First-principles data

Ni3Co3FeMn [C2/m] by vdW-DF2 → DOS within ~0.4 eV of E_F 1.273 states/eV per atom, electron spin polarization in an energy window around E_F -25.39 %, highest spin moment of any atom 2.986 μ_B
C2Cl4N3P [Cmcm] by r2SCAN+D3(BJ) → average volume per atom 19.3 Å3/atom
C22H12N2O2S [P-1] by rVV10 (remark: doubtful) → average electron effective mass 5.32 mₑ
Ag3TlGa2Te6 [I-4] by HSEsol → theoretical lowest direct band-gap energy E_dir 0.770 eV, m_h* (harmonic average over directions) 0.164 mₑ